Simulation summary

At the GGA-PBE level, CoPdCuIn (F-43m) shows a density of states within about 0.2 eV of the Fermi level of 1.179 states/eV per atom, a mean Fermi velocity of 2.631 10⁵ m/s, a spin polarisation near the Fermi level of -65.24 % and a largest spin moment on one atom of 1.036 μB. At the GGA-PBE level, YCo3B2 (P6/mmm) (+2% biaxial strain parallel to (0001)) shows a density of states within about 0.2 eV of the Fermi level of 0.562 states/eV per atom, an energy relative to the unstrained cell of 8.442 meV/atom and a mean in-plane stress, positive in tension of 5.894 GPa. According to revTPSS, NbTi2Si6 (C222) has a density of states within about 0.2 eV of the Fermi level of 0.304 states/eV per atom. According to r2SCAN+D3(BJ), TiVCSi (R3m) (lattice fixed to that of ZrVCSi) has a density of states within about 0.2 eV of the Fermi level of 0.890 states/eV per atom and a mean Fermi velocity of 2.693 10⁵ m/s. According to GGA-PBE, NbMo2CrN4 (P-6m2) has a density of states within about 0.2 eV of the Fermi level of 0.465 states/eV per atom. According to r²SCAN, SrHfZn2 (P4/mmm) (-1% [001] uniaxial strain) has a density of states within about 0.2 eV of the Fermi level of 0.475 states/eV per atom. At the LDA level, ScRuGe (P-62m) (-2.4% biaxial strain parallel to (0001)) (remark: doubtful) shows a density of states within about 0.2 eV of the Fermi level of 0.403 states/eV per atom and an energy relative to the unstrained cell of 14.25 meV/atom. At the GGA-PBEsol level, Cr2AlB2 MAB phase shows a density of states within about 0.2 eV of the Fermi level of 0.475 states/eV per atom. At the r²SCAN level, PtNiSi2 (Pmc21) (+1.2% [010] uniaxial strain) shows a density of states within about 0.2 eV of the Fermi level of 0.251 states/eV per atom, an energy relative to the unstrained cell of 1.247 meV/atom and a uniaxial stress, positive in tension of 2.327 GPa. At the PBE+D3(BJ) level, VReS4 (P-6m2) shows a density of states within about 0.2 eV of the Fermi level of 0.896 states/eV per atom. According to GGA-PBEsol, VPtSi (F-43m) has a density of states within about 0.2 eV of the Fermi level of 0.797 states/eV per atom, a mean Fermi velocity of 1.729 10⁵ m/s, a spin polarisation near the Fermi level of 94.57 %, a largest spin moment on one atom of 1.005 μB, a Drude plasma energy (mean over directions) of 2.231 eV and a resistivity times mean free path, ρλ (mean over directions) of 19.95 10⁻¹⁶ Ω m². According to LAK, Fe4PtNi5 (P2/m) has a density of states within about 0.2 eV of the Fermi level of 0.547 states/eV per atom, a spin polarisation near the Fermi level of -53.64 % and a largest spin moment on one atom of 3.089 μB. Experiment gives unstrained Ni3Mn (Pm-3m) an ordered moment of 3.2 μB (for Mn, ordered alloy). According to LAK, L12 Ni3Mn (Pm-3m) (+1% biaxial strain in the (111) plane) has a density of states within about 0.2 eV of the Fermi level of 0.371 states/eV per atom, a mean Fermi velocity of 4.935 10⁵ m/s, a spin polarisation near the Fermi level of -30.46 % and a largest spin moment on one atom of 3.602 μB. At the WC level, a sheet of VSe2 shows a density of states within about 0.2 eV of the Fermi level of 0.571 states/eV per atom, a spin polarisation near the Fermi level of -10.63 % and a largest spin moment on one atom of 0.528 μB. According to WC, SnSb (P4/mmm) (+1.5% [110] uniaxial strain) has a density of states within about 0.2 eV of the Fermi level of 0.539 states/eV per atom, an energy relative to the unstrained cell of 0.287 meV/atom and a uniaxial stress, positive in tension of 0.112 GPa. When CoSi2 (Fm-3m) is measured, the Young's modulus is 160 GPa, the C11 is 225 GPa (single crystal, 298 K, ultrasonic) and the C12 is 138 GPa (single crystal, 298 K, ultrasonic). At the SCAN level, fluorite-type CoSi2 shows a density of states within about 0.2 eV of the Fermi level of 0.319 states/eV per atom, a mean Fermi velocity of 7.975 10⁵ m/s, a shear modulus (Hill average) of 63.02 GPa, a Young's modulus (Hill average) of 170.8 GPa, an elastic constant C11 of 253.9 GPa and an elastic constant C12 of 167.5 GPa. According to LDA, Cd2SeTe (R-3m) has a density of states within about 0.2 eV of the Fermi level of 0.348 states/eV per atom and a mean Fermi velocity of 4.892 10⁵ m/s. At the PW91 level, SnHf3C2Ge2 (P3m1) shows a density of states within about 0.2 eV of the Fermi level of 0.450 states/eV per atom. At the LDA level, CoNi3Si4 (R3) (+2.25% [0001]/[11-20] shear strain) shows a density of states within about 0.2 eV of the Fermi level of 0.263 states/eV per atom, an energy relative to the unstrained cell of 1.437 meV/atom and a shear stress of 1.838 GPa. At the GGA-PBEsol level, CsCl-type LiPd (Pm-3m) shows a density of states within about 0.2 eV of the Fermi level of 0.344 states/eV per atom and a mean Fermi velocity of 7.377 10⁵ m/s. At the GGA-PBE level, Ba2SbVO6 (Fm-3m) shows a density of states within about 0.2 eV of the Fermi level of 0.550 states/eV per atom, a spin polarisation near the Fermi level of 99.93 % and a largest spin moment on one atom of 1.520 μB. According to WC, hcp Hf has a density of states within about 0.2 eV of the Fermi level of 0.830 states/eV per atom and a mean Fermi velocity of 3.479 10⁵ m/s. According to r²SCAN, Ta4WC5 (R-3m) has a density of states within about 0.2 eV of the Fermi level of 0.394 states/eV per atom. According to rSCAN, Pt4Ni2Ge2Si (Amm2) has a density of states within about 0.2 eV of the Fermi level of 0.222 states/eV per atom. According to PW91, Co3Au3Sn2 (P-6m2) (+1.5% biaxial strain in the (0001) plane) has a density of states within about 0.2 eV of the Fermi level of 1.025 states/eV per atom, a spin polarisation near the Fermi level of -56.25 % and a largest spin moment on one atom of 1.144 μB. According to GGA-PBE, Ni3Pd3Sn2 (Pm) has a density of states within about 0.2 eV of the Fermi level of 0.553 states/eV per atom. According to r2SCAN+rVV10, Nb6PtPd (P4/mmm) (+1% biaxial strain parallel to (110)) has a density of states within about 0.2 eV of the Fermi level of 0.974 states/eV per atom. According to GGA-PBE, EuZn2Ge2 (I4/mmm) (at 0.5 GPa) (remark: doubtful) has a density of states within about 0.2 eV of the Fermi level of 0.531 states/eV per atom and a spin polarisation near the Fermi level of 31.90 %. According to GGA-PBEsol, NbWS4 (P-6m2) has a density of states within about 0.2 eV of the Fermi level of 0.420 states/eV per atom. At the GFN1-xTB (tight binding) level, AlB3P4 (Imm2) shows a density of states within about 0.2 eV of the Fermi level of 0.137 states/eV per atom. According to RPBE+D3, KLaSi4 (Pmmm) (+2% biaxial strain in the (100) plane) has a density of states within about 0.2 eV of the Fermi level of 0.426 states/eV per atom. According to GGA-PBEsol, GeSiC (Imm2) (+2% biaxial strain in the (001) plane) has a density of states within about 0.2 eV of the Fermi level of 0.055 states/eV per atom and a mean in-plane stress, positive in tension of 4.296 GPa.